Computed values

Q: What does DFT (LDA) give for anatase TiO$_2$ co-doped with 1 Dy substituting for Ti and 1 interstitial H per 8 formula units (lowest-energy configuration found, zero stress) (remark: the same calculation in r2SCAN+rVV10 missed its lab check; these methods wrongly put other TiO2 phases below rutile)?
A: The ΔE vs. rutile is -26.8 meV per formula unit.

Task: estimate the DFT-PBEsol result for TiO$_2$ in the α-PbO$_2$ structure with 2 Ti replaced by Y and 1 oxygen vacancy in a cell of 12 formula units (lowest-energy configuration found, zero stress) (remark: the same calculation in r2SCAN+rVV10 missed its lab check; the rutile cell can't hold a distortion that may lower it; the α-PbO2-type cell is partly reconstructed; these methods wrongly put other TiO2 phases below rutile; the α-PbO2-type cell's phonons weren't tested).
Answer: ΔE vs. rutile -69.0 meV per formula unit

Q: What does DFT (LDA) give for TiO$_2$ (α-PbO$_2$ prototype, 8 f.u.) with 1 Zn-for-Ti and 1 W-for-Ti substitutions (lowest-energy configuration found, zero stress) (remark: the same calculation in r2SCAN+rVV10 missed its lab check; these methods wrongly put other TiO2 phases below rutile; the α-PbO2-type cell's phonons weren't tested)?
A: The ΔE vs. rutile is -30.4 meV per formula unit.

Task: estimate the DFT-PBEsol result for an anatase cell of 16 TiO$_2$ units in which yttrium replaces 2 of the titanium atoms and 1 oxygen atom is missing (lowest-energy configuration found, zero stress) (remark: the same calculation in r2SCAN+rVV10 missed its lab check; the rutile cell is partly reconstructed; the rutile cell can't hold a distortion that may lower it; the anatase cell is probably only metastable; these methods wrongly put other TiO2 phases below rutile).
Answer: ΔE vs. rutile -46.9 meV per formula unit

Q: What does DFT (LDA) give for α-PbO2-type TiO2 with 1 In for Ti and 1 F for O in 8 formula units (lowest arrangement found, stress-free) (remark: the same calculation in r2SCAN+rVV10 missed its lab check; these methods wrongly put other TiO2 phases below rutile; the α-PbO2-type cell's phonons weren't tested)?
A: The ΔE vs. rutile is -21.6 meV per formula unit.

Task: estimate the HSE06 on r²SCAN+rVV10 geometries result for α-PbO$_2$-type TiO$_2$ co-doped with 1 Pb on Ti sites and 2 F on O sites in 8 formula units (lowest-energy configuration found, zero stress) (remark: the same calculation in r2SCAN+rVV10 missed its lab check; the α-PbO2-type cell is partly reconstructed; functionals give different forms of the α-PbO2-type cell; these methods wrongly put other TiO2 phases below rutile; the α-PbO2-type cell's phonons weren't tested).
Answer: ΔE vs. rutile 60.1 meV per formula unit

Q: What does DFT (LDA) give for an anatase cell of 8 TiO$_2$ units with 1 Mg and 2 Ta occupying Ti positions (lowest-energy configuration found, zero stress) (remark: the same calculation in r2SCAN+rVV10 missed its lab check; these methods wrongly put other TiO2 phases below rutile)?
A: The ΔE vs. rutile is -12.4 meV per formula unit.

Task: estimate the DFT-PBEsol result for anatase TiO2 with 3 Te for Ti in 8 formula units (one quasi-random cell, stress-free) (remark: the same calculation in r2SCAN+rVV10 missed its lab check; the anatase cell is partly reconstructed; these methods wrongly put other TiO2 phases below rutile).
Answer: ΔE vs. rutile -33.5 meV per formula unit

Task: estimate the DFT (LDA) result for anatase TiO2 with 2 Ge for Ti in 8 formula units (one quasi-random cell, stress-free) (remark: the same calculation in r2SCAN+rVV10 missed its lab check; these methods wrongly put other TiO2 phases below rutile).
Answer: ΔE vs. rutile 3.8 meV per formula unit

Task: estimate the HSE06 on r²SCAN+rVV10 geometries result for brookite-type TiO$_2$ with 2 Gd on the Ti sublattice and 1 vacancy on the O sublattice per 8 formula units (lowest-energy configuration found, zero stress) (remark: the same calculation in r2SCAN+rVV10 missed its lab check; the brookite cell is partly reconstructed; these methods wrongly put other TiO2 phases below rutile; the brookite cell's phonons weren't tested).
Answer: ΔE vs. rutile -151.8 meV per formula unit

Task: estimate the DFT (LDA) result for α-PbO$_2$-structured TiO$_2$ with 4 Te replacing Ti for every 8 formula units (1 SQS cell, stress = 0) (remark: the same calculation in r2SCAN+rVV10 missed its lab check; functionals give different forms of the rutile cell; functionals give different forms of the α-PbO2-type cell; these methods wrongly put other TiO2 phases below rutile; the α-PbO2-type cell's phonons weren't tested).
Answer: ΔE vs. rutile -101.6 meV per formula unit

Q: What does DFT (LDA) give for α-PbO2-type TiO2 with 1 Ca for Ti and 2 Ta for Ti in 16 formula units (lowest arrangement found, stress-free) (remark: the same calculation in r2SCAN+rVV10 missed its lab check; the rutile cell can't hold a distortion that may lower it; these methods wrongly put other TiO2 phases below rutile; the α-PbO2-type cell's phonons weren't tested)?
A: The ΔE vs. rutile is -43.2 meV per formula unit.

Q: What does HSE06 on r²SCAN+rVV10 geometries give for α-PbO$_2$-structured TiO$_2$ with 3 Ge replacing Ti for every 8 formula units (1 SQS cell, stress = 0) (remark: the same calculation in r2SCAN+rVV10 missed its lab check; these methods wrongly put other TiO2 phases below rutile; the α-PbO2-type cell's phonons weren't tested)?
A: The ΔE vs. rutile is 13.5 meV per formula unit.

Task: estimate the r²SCAN+rVV10 result for TiO$_2$ in the α-PbO$_2$ structure with 2 Ti replaced by Dy and 1 oxygen vacancy in a cell of 16 formula units (lowest-energy configuration found, zero stress) (remark: this method missed its lab check; the rutile cell is partly reconstructed; the rutile cell can't hold a distortion that may lower it; the α-PbO2-type cell is partly reconstructed; these methods wrongly put other TiO2 phases below rutile; the α-PbO2-type cell's phonons weren't tested).
Answer: ΔE vs. rutile -61.5 meV per formula unit

Q: What does r²SCAN+rVV10 give for brookite TiO2 with 2 Pb for Ti and 2 O vacancies in 8 formula units (lowest arrangement found, stress-free) (remark: this method missed its lab check; the rutile cell is probably only metastable; the rutile cell is partly reconstructed; the brookite cell is probably only metastable; the brookite cell is partly reconstructed; these methods wrongly put other TiO2 phases below rutile; the brookite cell's phonons weren't tested)?
A: The ΔE vs. rutile is -85.4 meV per formula unit.

Task: estimate the HSE06 on r²SCAN+rVV10 geometries result for brookite-type TiO$_2$ with 2 In on the Ti sublattice and 1 vacancy on the O sublattice per 8 formula units (lowest-energy configuration found, zero stress) (remark: the same calculation in r2SCAN+rVV10 missed its lab check; these methods wrongly put other TiO2 phases below rutile; the brookite cell's phonons weren't tested).
Answer: ΔE vs. rutile -46.5 meV per formula unit

Task: estimate the DFT (LDA) result for anatase TiO$_2$ co-doped with 1 La substituting for Ti and 1 interstitial H per 16 formula units (lowest-energy configuration found, zero stress) (remark: the same calculation in r2SCAN+rVV10 missed its lab check; the rutile cell is partly reconstructed; the rutile cell can't hold a distortion that may lower it; these methods wrongly put other TiO2 phases below rutile).
Answer: ΔE vs. rutile -26.5 meV per formula unit

Task: estimate the r²SCAN+rVV10 result for TiO$_2$ (brookite, 4 Zr in place of Ti per 8 f.u. cell) (1 SQS cell, stress = 0) (remark: this method missed its lab check; the brookite cell is partly reconstructed; these methods wrongly put other TiO2 phases below rutile; the brookite cell's phonons weren't tested).
Answer: ΔE vs. rutile -58.4 meV per formula unit

Task: estimate the DFT (LDA) result for anatase TiO2 with 4 interstitial H and 1 Ti vacancy in 16 formula units (lowest-energy configuration found, zero stress) (remark: the same calculation in r2SCAN+rVV10 missed its lab check; these methods wrongly put other TiO2 phases below rutile).
Answer: ΔE vs. rutile -34.1 meV per formula unit

Task: estimate the DFT (LDA) result for anatase TiO2 with 2 B for Ti and 1 O vacancy in 16 formula units (lowest arrangement found, stress-free) (remark: the same calculation in r2SCAN+rVV10 missed its lab check; these methods wrongly put other TiO2 phases below rutile).
Answer: ΔE vs. rutile 18.0 meV per formula unit

Q: What does DFT-PBEsol give for TiO$_2$ in the α-PbO$_2$ structure with 1 Ti replaced by Pb and 1 oxygen vacancy in a cell of 16 formula units (lowest-energy configuration found, zero stress) (remark: the same calculation in r2SCAN+rVV10 missed its lab check; the rutile cell is partly reconstructed; the rutile cell can't hold a distortion that may lower it; the α-PbO2-type cell is partly reconstructed; these methods wrongly put other TiO2 phases below rutile; the α-PbO2-type cell's phonons weren't tested)?
A: The ΔE vs. rutile is -49.1 meV per formula unit.

Task: estimate the HSE06 on r²SCAN+rVV10 geometries result for α-PbO2-type TiO2 with 4 Al for Ti and 2 O vacancies in 12 formula units (one quasi-random cell, stress-free) (remark: the same calculation in r2SCAN+rVV10 missed its lab check; the α-PbO2-type cell is partly reconstructed; these methods wrongly put other TiO2 phases below rutile; the α-PbO2-type cell's phonons weren't tested).
Answer: ΔE vs. rutile -54.2 meV per formula unit

Q: What does HSE06 on r²SCAN+rVV10 geometries give for an anatase cell of 8 TiO$_2$ units with 1 Er and 1 Ta occupying Ti positions (lowest-energy configuration found, zero stress) (remark: the same calculation in r2SCAN+rVV10 missed its lab check; these methods wrongly put other TiO2 phases below rutile)?
A: The ΔE vs. rutile is -94.7 meV per formula unit.

Q: What does HSE06 on r²SCAN+rVV10 geometries give for anatase TiO$_2$ co-doped with 1 Ba substituting for Ti and 2 interstitial H per 16 formula units (lowest-energy configuration found, zero stress) (remark: the same calculation in r2SCAN+rVV10 missed its lab check; the rutile cell is partly reconstructed; the rutile cell can't hold a distortion that may lower it; these methods wrongly put other TiO2 phases below rutile)?
A: The ΔE vs. rutile is -142.5 meV per formula unit.

Q: What does HSE06 on r²SCAN+rVV10 geometries give for α-PbO2-type TiO2 with 1 Ca for Ti and 1 O vacancy in 8 formula units (lowest arrangement found, stress-free) (remark: the same calculation in r2SCAN+rVV10 missed its lab check; the α-PbO2-type cell is partly reconstructed; these methods wrongly put other TiO2 phases below rutile; the α-PbO2-type cell's phonons weren't tested)?
A: The ΔE vs. rutile is -31.2 meV per formula unit.

Q: What does r²SCAN+rVV10 give for anatase TiO$_2$ with 4 Ti replaced by Si in a supercell of 8 formula units (1 SQS cell, stress = 0) (remark: this method missed its lab check; these methods wrongly put other TiO2 phases below rutile)?
A: The ΔE vs. rutile is 68.6 meV per formula unit.

Q: What does DFT (LDA) give for an anatase cell of 12 TiO$_2$ units in which neodymium replaces 2 of the titanium atoms and 1 oxygen atom is missing (lowest-energy configuration found, zero stress) (remark: the same calculation in r2SCAN+rVV10 missed its lab check; the rutile cell is partly reconstructed; the rutile cell can't hold a distortion that may lower it; the anatase cell is partly reconstructed; these methods wrongly put other TiO2 phases below rutile)?
A: The ΔE vs. rutile is -48.1 meV per formula unit.

Q: What does r²SCAN+rVV10 give for α-PbO2-type TiO2 with 1 Al for Ti and 1 V for Ti in 8 formula units (lowest arrangement found, stress-free) (remark: this method missed its lab check; these methods wrongly put other TiO2 phases below rutile; the α-PbO2-type cell's phonons weren't tested)?
A: The ΔE vs. rutile is -30.5 meV per formula unit.

Task: estimate the r²SCAN+rVV10 result for an anatase cell of 8 TiO$_2$ units with 1 Y and 1 P occupying Ti positions (lowest-energy configuration found, zero stress) (remark: this method missed its lab check; the anatase cell is partly reconstructed; these methods wrongly put other TiO2 phases below rutile).
Answer: ΔE vs. rutile -15.8 meV per formula unit

Q: What does HSE06 on r²SCAN+rVV10 geometries give for anatase TiO$_2$ co-doped with 1 Zn substituting for Ti and 2 interstitial H per 8 formula units (lowest-energy configuration found, zero stress) (remark: the same calculation in r2SCAN+rVV10 missed its lab check; these methods wrongly put other TiO2 phases below rutile)?
A: The ΔE vs. rutile is -32.8 meV per formula unit.

Q: What does DFT-PBEsol give for an anatase cell of 8 TiO$_2$ units with 4 Sc and 4 Sb occupying Ti positions (lowest-energy configuration found, zero stress) (remark: the same calculation in r2SCAN+rVV10 missed its lab check; these methods wrongly put other TiO2 phases below rutile)?
A: The ΔE vs. rutile is 107.0 meV per formula unit.

Task: estimate the DFT-PBEsol result for brookite TiO2 with 2 Nd for Ti and 1 O vacancy in 16 formula units (lowest arrangement found, stress-free) (remark: the same calculation in r2SCAN+rVV10 missed its lab check; the rutile cell is partly reconstructed; the rutile cell can't hold a distortion that may lower it; the brookite cell is partly reconstructed; these methods wrongly put other TiO2 phases below rutile; the brookite cell's phonons weren't tested).
Answer: ΔE vs. rutile -61.7 meV per formula unit